{"formula": "Ag₂AlBS₄", "sg": "I4̄, no. 82", "xc": "r2SCAN", "high-frequency relative permittivity": 6.06, "lowest zone-center optical phonon frequency [1/cm]": 37, "maximum phonon frequency ω_max at Γ (with NAC) [1/cm]": 635}
{"formula": "KScO₂", "sg": "R3̄m, no. 166", "xc": "r2SCAN", "high-frequency relative permittivity": 3.60, "lowest zone-center optical phonon frequency [1/cm]": 128, "maximum phonon frequency ω_max at Γ (with NAC) [1/cm]": 615, "lowest polar transverse optical phonon frequency ωTO [1/cm]": 237, "birefringence Δn at zero frequency": 1.47}